{"formula": "WMoAs2Br2", "sg": "P3m1", "case": "+2% biaxial strain in the (0001) plane, other dimensions held", "xc": "evGW0@PBEsol", "calculated minimum direct energy gap [eV]": 1.287}
{"formula": "C4H10Cl2N10Zn", "sg": "C2/c", "case": "at 16 GPa", "xc": "rVV10", "calculated minimum direct energy gap [eV]": 4.000}
{"formula": "AsO2", "sg": "C2/c", "xc": "GW (G0W0@r2SCAN)", "calculated minimum direct energy gap [eV]": 3.958}
{"formula": "C8H8N18O8", "sg": "P-1", "case": "+2% biaxial strain in the (001) plane, other dimensions held", "xc": "HSE06+D3", "calculated minimum direct energy gap [eV]": 3.032, "ΔE vs. the undeformed cell [meV/atom]": 0.499, "average in-plane normal stress (+ tensile, − compressive) [GPa]": 0.824}
{"formula": "CO2-III", "sg": "Cmce", "case": "at 6 GPa", "xc": "DD-r2SCANH", "calculated minimum direct energy gap [eV]": 12.45}
{"formula": "Zn5HgSSe5", "sg": "R3", "xc": "AM05", "calculated minimum direct energy gap [eV]": 0.839}
{"formula": "Rb3AlF6", "sg": "I4/mmm", "case": "on the lattice of Cs3AlF6", "xc": "hybrid DFT (HSE06)", "calculated minimum direct energy gap [eV]": 6.951}
{"formula": "HfSnPtSe6", "sg": "R3", "case": "at 2 GPa", "xc": "HSE06+D3", "calculated minimum direct energy gap [eV]": 1.782}
{"formula": "InSe", "sg": "P63mc", "xc": "optB86b-vdW", "calculated minimum direct energy gap [eV]": 0.330, "expt.": "InSe (layered): smallest direct gap = 1.42 eV (optical)"}
{"formula": "Ga4Al2PSb5", "sg": "R3", "case": "-3% biaxial strain in the (10-10) plane", "xc": "mTASK", "calculated minimum direct energy gap [eV]": 0.592}
{"formula": "InAl3BN5", "sg": "Cm", "xc": "vdW-DF3-opt1", "calculated minimum direct energy gap [eV]": 2.242}
{"formula": "1T-SnSe2", "sg": "P-3m1", "xc": "hybrid DFT (HSE06)", "calculated minimum direct energy gap [eV]": 1.843, "expt.": "smallest direct gap = 1.97 eV (CdI2 type, single crystal, 77 K, allowed direct transitions, optical absorption edge)"}
{"formula": "Ca2SnMg2Se5", "sg": "I4mm", "xc": "DFT (PBEsol)", "remark": "doubtful: the gap is so narrow that the bands may be crossed or inverted", "calculated minimum direct energy gap [eV]": 0.215}
{"formula": "C13H6Se12", "sg": "P-1", "xc": "PBEsol+D3(BJ)", "calculated minimum direct energy gap [eV]": 0.725}
{"formula": "GaY3N4", "sg": "Imm2", "xc": "hybrid DFT (HSE06)", "calculated minimum direct energy gap [eV]": 1.484}
{"formula": "Hg5CdS3Se3", "sg": "P3m1", "xc": "hybrid DFT (HSE06)", "calculated minimum direct energy gap [eV]": 0.200}